Calculations on an O atom (neighbours Ga at 1.79 Å (which has 3 O), Ga at 1.90 Å (5 O), Ga at 2.21 Å (5 O); 2.64 Å from the defect) at an O vacancy with one H 2.1 Å away (charge 0; as H on metal; the missing O was bonded to 3 Ga; the metals nearest to the vacant site are Ga at 1.1 Å, Ga at 1.8 Å, Ga at 3.0 Å, Ga at 3.5 Å and Ga at 3.7 Å) in Ga₂O₃ in the amorphous phase with HSE06 on r2SCAN geometries (remark: not checked against measurements; a learned potential made the glass; this form is never the stable one in HSE06) yield a one-third of the trace of the ¹⁷O hyperfine tensor of -32.1 MHz, a principal value of A(¹⁷O) with the smallest magnitude of -14.6 MHz, a ¹⁷O hyperfine principal value (intermediate in magnitude) of -15.3 MHz and a largest-magnitude principal value of the ¹⁷O hyperfine tensor of -66.3 MHz. Calculations on an O atom (bonded to 2 In and 1 Zn; 3.57 Å from the defect) at an O vacancy (charge +2; the missing O was bonded to 1 In and 3 Zn; nearest metals Zn at 2.2 Å, In at 2.3 Å, Zn at 2.3 Å, Zn at 2.9 Å and Zn at 3.7 Å) in amorphous 5:1:6 indium-gallium-zinc oxide with r2SCAN meta-GGA (remark: such values missed their lab check; a learned potential made the glass; includes a lasting rearrangement of the glass) yield a ¹⁷O quadrupolar coupling constant C_Q of 4.27 MHz and an electric field gradient asymmetry parameter of 0.64. Calculations on the La_Hf–Al_Zr center in HZO (Pc, #7) (polar orthorhombic phase, Hf and Zr in alternate (001) planes, charge -1, spin 1/2, about C1 symmetry, nucleus: Zr with 7 O at 2.02 to 2.36 Å, 3.66 Å from the atom with the most spin) with HSE06 hybrid DFT (remark: this charge is never the stable one; the isotropic part is numerically unsure by about 3 MHz; the isotropic part lacks core polarization) yield a zirconium-91 principal hyperfine coupling (smallest in magnitude) of -1.07 MHz, a zirconium-91 principal hyperfine coupling (intermediate in magnitude) of 3.30 MHz and a largest-magnitude principal value of the ⁹¹Zr hyperfine tensor of 3.65 MHz. Calculations on the reaction C=C + NH3 → C(NH2)-CH of one molecule with one C=C bond in a-C:H (36 at.% H, C₉₆H₅₄) (at one 1.35 Å bond picked as typical, with the attacked C bonded to 3 C, and the double bond's other C to 1 H and 2 C at angles of 120° and 124° to the bond, before the molecule comes) with r2SCAN+rVV10 (remark: the glass is a bond-switching model) yield a net atomic charge on the attacked C (Bader) of -0.13 e and a Bader atomic charge of the other C in the double bond of 0.10 e. Calculations on Mo-for-Cu substitution at the (211) twin boundary in θ-CuAl₂ (1.36 solute atoms per nm²) with LAK + Landauer transport (remark: the same calculation in r2SCAN missed its lab check on pure metals' clean boundaries; may include another fault beside the boundary; may not be converged) yield a solute contribution to the specific grain boundary resistance of 0.131 fΩ m², an areal resistance of 1.08 fΩ m², an electron reflection coefficient R (mean) of 50.1 % and an area-normalized Landauer conductance of 0.4649 ×10¹⁵ S/m². Calculations on an O atom (bonded to 2 Ga and 1 Zn; to 2 Ga and 2 Zn without the defect; 3.85 Å from the defect) at interstitial H (charge +1; as a hydroxyl; nearest metals Zn at 2.4 Å, Zn at 2.5 Å, Ga at 2.6 Å, Zn at 2.7 Å and Ga at 3.0 Å) in amorphous Ga-Zn oxide (Ga:Zn = 2:1) with HSE06 on r2SCAN geometries (remark: such values missed their lab check; a learned potential made the glass; includes a lasting rearrangement of the glass) yield a ¹⁷O quadrupolar coupling constant C_Q of 3.96 MHz. Calculations on Rh in place of one Si atom 3.1 Å below the Ni-terminated δ-Ni2Si(100) surface (axes b < a < c) with rev-vdW-DF2 (remark: this method missed its lab check on pure metals; the clean slab may be magnetic; a whole plane shifted sideways, so it may depend on the slab's size) yield a Rh_Si defect formation energy with chemical potentials from solid Rh and solid Si of 2.49 eV. Calculations on the Te_O defect in alpha-alumina (R3̄c, #167) (in its lowest form at each charge) with r2SCAN meta-GGA (remark: not checked against measurements) yield a relaxation volume in charge state 0 of 28.7 Å3, a biaxial strain coefficient of the formation energy, (001) plane, tensile strain positive, charge state q = 0 of -731 meV/%, a strain derivative of the defect formation energy for uniaxial stress along [100] (tensile strain positive), charge state 0, minimum over defect orientations of -280 meV/% and a strain sensitivity of the defect formation energy under [100] uniaxial tensile stress, signed maximum over orientations (q = 0) of -247 meV/%. With rev-vdW-DF2//r2SCAN+rVV10, we obtain for the reaction SiCl4 → SiCl3* + Cl* (dissociative adsorption) on bare Co(0001) (0.84 nm² cell) (remark: not checked against measurements) an adsorption energy before reaction (negative if bound) of -0.41 eV and a reaction energy at the most stable site found, from separated reactants to product of -2.13 eV. Calculations on an O atom (bonded to 1 In and 2 Zn; to 1 In, 1 Ga and 2 Zn without the defect; 2.60 Å from the defect) at interstitial H (charge +1; as a hydroxyl; nearest metals Zn at 2.3 Å, Ga at 2.5 Å, Zn at 2.5 Å, In at 2.7 Å and Ga at 2.9 Å) in amorphous 2:1:2 indium-gallium-zinc oxide with r2SCAN meta-GGA (remark: such values missed their lab check; a learned potential made the glass) yield a ¹⁷O quadrupolar coupling constant C_Q of -2.74 MHz and an electric field gradient asymmetry parameter of 0.42. Calculations on vanadium diffusion via vacancies in ScAl (Pm3̄m, #221) (on Sc's site, paired with a vacancy of Sc, rich limits set by the pure elements or spontaneous vacancies, ignoring other compounds) with PBEsol on r2SCAN geometries (remark: the same calculation in r2SCAN missed its lab check; the whole cell distorts, so it may depend on the cell's size; an upper bound; diffusion in real samples may be far faster) yield a diffusion activation energy at the equilibrium vacancy concentration under Sc-rich conditions of 2.68 eV and a diffusion activation energy at the equilibrium vacancy concentration under Al-rich conditions of 1.75 eV. With ωB97M-V/C-PCM//B3LYP-D4, we obtain for the Si-C bond-breaking step in wet etching of low-k SiCOH (modeled by the Si(OSiH₃)₂(OH)-CH₃ cluster) by H₃PO₄ in water (3 further explicit waters, etchant at 1 mol/L, an alternative to the lowest path found, associative path) (remark: this method missed its lab check) a Gibbs free energy of activation ΔG‡ at 25 °C for the greatest climb from the reactants or any previously reached minimum of 198.1 kJ mol⁻¹.